Calculated properties

Ti10Sn6Sb (No. 162) / r2SCAN / V/N: 19.1 Å³/atom